DFT results

When the decomposition of adsorbed Al(CH3CH(CH2)CH3)F2 to adsorbed Al(CH3CH(CH2)CH3)F and an adsorbed fluorine atom on the aluminum-terminated (110) surface of γ-TiAl is calculated with harmonic transition-state theory on rev-vdW-DF2 (remark: this method missed its lab check on barriers), the log10(k_1/s⁻¹), forward step, T = 200 °C is 6.7, the log10(k_1/s⁻¹), forward step, T = 300 °C is 7.8, the log10(k_1/s⁻¹), forward step, T = 400 °C is 8.6, the log10(k_rev/s⁻¹) at 300 °C, per site at unit coverages is 11.1 and the log10 of the reaction probability per incident gas molecule at 300 °C is 0.0. We ran hybrid DFT (HSE06) on migration of the F_{O}–V_{O} pair in o-hafnia [Pca21] (path: the lowest for long-range travel along one line, charge +3) (remark: the pair may not be bound; a rival form or path lies close; not checked against measurements) and found that its ΔP_min, lowest principal value of the transition-state elastic dipole tensor less the orientational average of the ground-state one (P > 0 for expansion) is -3.3 eV, its middle eigenvalue of ΔP = P_saddle − ⟨P_ground state⟩, with ⟨ ⟩ the average over orientations (positive for lattice expansion) is -0.9 eV and its max. principal value of the migration dipole tensor, transition state minus orientational average of the ground state (> 0 for expansion) is 9.8 eV. When the adsorbed product of the step O-H* + Ta(NMe2)5 → O-Ta(NMe2)4* + HNMe2 on hydroxylated α-Al2O3(0001) slab carrying 15.3 bridging OH groups per square nanometer of surface (adsorption density 0.73 nm⁻²) is calculated with r2SCAN on r2SCAN+rVV10 geometries (remark: the product may have lower forms), the adsorption-induced vacuum level shift ΔE_vac (relative to the surface without adsorbate) is 0.15 eV. When the reaction Al(CH3)F* → AlF* + CH3* on Mo(110) is calculated with RPBE//rev-vdW-DF2 (remark: no saddle, as the path falls straight to the products), the energy of the highest point on the proposed path relative to the adsorbed reactant is 0.26 eV. When a germanium-on-zirconium substitution in HZO [Cmmm] is calculated with DD-RSH-CAM, the minimum stable charge q_min is -2 e. We ran CCSD(T)//ωB97X-D3(BJ) on the gas-phase ion-pair formation e⁻ + RhCp(CO) → RhCp⁻ + CO⁺ + e⁻ (remark: not checked against measurements; some of this molecule's thresholds have a large triples correction; a ground state's spin is unsure) and found that its thermodynamic energy threshold E_thr at 0 K is 15.29 eV. When the reaction Al(MeCp)* → Al* + (MeCp)* on Al/Sc-terminated Al3Sc(111) is calculated with rev-vdW-DF2 (remark: this method missed its lab check; DFT didn't follow the whole path), the forward activation barrier from the adsorbed reactant is 0.36 eV and the apparent activation energy relative to the gas-phase reactant is -1.49 eV. When an overlayer of CH3O on Si-terminated C49-TiSi2(021) (a < c < b setting) (1.36 nm² of surface per periodic cell) is calculated with r2SCAN+rVV10//rev-vdW-DF2 (remark: not checked against measurements; the surface itself rearranges), the adsorbate formation energy, averaged over all adsorbates at 8.8/nm², with respect to CH4(g), H2O(g) and H2(g) is 0.09 eV and the adsorbate formation energy, averaged over all adsorbates at 9.6/nm², with respect to CH4(g), H2O(g) and H2(g) is 0.15 eV. We ran HSE06 on r2SCAN geometries on an H atom (neighbours Ga at 1.67 Å (which has 3 O), Zn at 1.89 Å (3 O); nearest O at 2.70 and 2.76 Å) at an O vacancy holding one H (charge +1; as H on metal; the missing O was bonded to 1 In, 2 Ga and 1 Zn; nearest metals Ga at 2.0 Å, Ga at 2.0 Å, Zn at 2.1 Å, In at 2.4 Å and Zn at 3.7 Å) in low-density amorphous structure of InGaZnO4 at 5.24 grams per cubic centimetre (remark: such values missed their lab check, which had only other elements; a learned potential made the glass; the structure isn't a minimum in HSE06) and found that its nuclear quadrupole coupling constant C_Q of ²H is 0.065 MHz and its EFG asymmetry parameter η is 0.10. We ran HSE06+rVV10 on r2SCAN+rVV10 geometries on one Sc atom adsorbed on free-standing monolayer h-BN with a six-atom (one-ring) hole whose 6 rim atoms are each capped by one H (remark: not checked against measurements) and found that its energy barrier for passing through the monolayer from the landing site is 0.69 eV. We ran DFT (r2SCAN) on an O atom (bonded to 3 In and 1 Ga; 3.99 Å from the defect) at interstitial H (charge -1; as a hydroxyl; nearest metals Zn at 2.4 Å, Ga at 2.9 Å, In at 2.9 Å, In at 2.9 Å and In at 3.0 Å) in amorphous oxide with a metal composition of In:Ga:Zn = 2:1:1 (remark: such values missed their lab check; a learned potential made the glass; it may ionize in a larger cell; metals trap two of the electrons, and in HSE06 such forms are almost never as stable as charge +1; the sign means little, as η is near 1) and found that its ¹⁷O quadrupole coupling constant (C_Q) is 3.31 MHz and its EFG asymmetry parameter η is 0.99. When the elementary step CH3NC(CH3)NCH2* + * → CH3NC(CH3)NCH* + H* on Co(0001) is calculated with rev-vdW-DF2 (remark: this method missed its lab check), the forward activation barrier from the adsorbed reactant is 0.30 eV and the apparent activation energy relative to the gas-phase reactant is -2.21 eV.